Simulation summary

Crystal, Case, Functional, Remark, EB(Al 2p3/2) − EB(substrate Al 2p3/2) [eV]
a-Al2O3 (7.2 OH/nm²), "Al atom (bonded to 3 N, and to O of the surface) of intact adsorbed Al(NMe2)3, adsorption density 0.90 nm⁻²", HSE06 ΔSCF on r²SCAN+rVV10 geometries, "its lab check passed, but had no case like this; one small patch, and a learned potential made the glass; the surface is metastable, as it has a lower form; at best metastable, as a reacted form is lower; a bond of the surface opens", -0.30
"bare, unpassivated (10-10) AlN", "Al atom (bonded to 2 C and Cl, and to N of the surface) of intact adsorbed AlMe2Cl, adsorption density 1.08 nm⁻²", PBEsol ΔSCF on r²SCAN+rVV10 geometries, "its lab check passed, but had no case like this; at best metastable, as a reacted form is lower", 1.88